- Y3Ag3Si2Ge (space group #189), (10-10) facet, 18.1 Å slab: MACE-MPA-0 (machine-learned potential) γ_surf 1.43 J m⁻²
- HfTi4C2N3 (space group #107), (110) facet, 6.5 Å slab: GGA-PBEsol γ_surf 1.61 J m⁻²
- LaYAgZn (space group F-43m), (110) surface, 7.7 Å film: LDA (remark: doubtful: it includes the strain energy of another functional's geometry) γ_surf 1.05 J m⁻²
- Ruddlesden-Popper Ba2ZrO4 (space group #139), (100) facet, 10.4 Å slab: SOGGA (remark: doubtful: it includes the strain energy of another functional's geometry) γ_surf 0.92 J m⁻²
- IrRh2Pt (space group P4/mmm), (110) surface, 5.7 Å film: r2SCAN+SOC γ_surf 2.62 J m⁻²
- LaNiCuAl2 (space group #129), (100) facet, 6.3 Å slab: HSE (remark: doubtful: it includes the strain energy of another functional's geometry) γ_surf 1.31 J m⁻²
- WAu (space group #221), (110) facet, 9.0 Å slab: MACE-MPA-0 (machine-learned potential) γ_surf 0.50 J m⁻²
- In2AlAs3 (space group C2), (100) surface, 6.3 Å film: SOGGA (remark: doubtful: it includes the strain energy of another functional's geometry) γ_surf 0.71 J m⁻²
- MgVGe (space group #129), (100) facet, 5.7 Å slab: r²SCAN (remark: doubtful: it includes the strain energy of another functional's geometry) γ_surf 1.51 J m⁻²
- TiPdNiGa (space group F-43m), (110) surface, 8.5 Å film: r2SCAN+rVV10 (remark: doubtful: it includes the strain energy of another functional's geometry) γ_surf 1.89 J m⁻²
- ScMnGe (space group #129), (001) facet, 20.2 Å slab: PET-OMat-S (machine-learned potential) γ_surf 0.72 J m⁻²
- Nb5Bi (space group #65), (100) facet, 9.2 Å slab: PET-MAD-S 1.6 (machine-learned potential) γ_surf 1.84 J m⁻²
- LaVN2 (space group #152), (10-10) facet, 16.0 Å slab: GGA-PBEsol γ_surf 1.61 J m⁻²
- Ca3Ag2Zn (space group #65), (100) facet, 10.2 Å slab: HSE (remark: doubtful: it includes the strain energy of another functional's geometry) γ_surf 0.57 J m⁻²
- calcium-intercalated graphite (CaC6), (10-10) facet, 3.7 Å slab: r²SCAN γ_surf 2.12 J m⁻²
- V5Cr (space group #65), (100) facet, 6.2 Å slab: HSE (remark: doubtful: it includes the strain energy of another functional's geometry) γ_surf 3.05 J m⁻²
- Cs2PdS2 (space group Cmc21), (100) surface, 7.4 Å film: r²SCAN γ_surf 0.53 J m⁻²
- In2CuAu3Sn3 (space group #156), (11-20) facet, 6.9 Å slab: PET-MAD-S 1.6 (machine-learned potential) γ_surf 0.67 J m⁻²
- BaPdInGa (space group R3m), (11-20) surface, 4.5 Å film: r²SCAN γ_surf 0.70 J m⁻²
- Ir, (311) facet, 3.5 Å slab: LDA (remark: doubtful: it includes the strain energy of another functional's geometry) γ_surf 3.41 J m⁻²
- YAgSe2 (space group P-421m), (001) surface, 4.3 Å film: HSE γ_surf 0.27 J m⁻²
- Pt4Cu (space group #87), (110) facet, 12.9 Å slab: r2SCAN+SOC (remark: doubtful: it includes the strain energy of another functional's geometry) γ_surf 2.32 J m⁻²
- KBiTe2 (space group #166), (10-10) facet, 6.5 Å slab: LDA (remark: doubtful: it includes the strain energy of another functional's geometry) γ_surf 0.58 J m⁻²
- PaCl4 (space group #141), (110) facet, 8.8 Å slab: GGA-PBEsol γ_surf 0.23 J m⁻²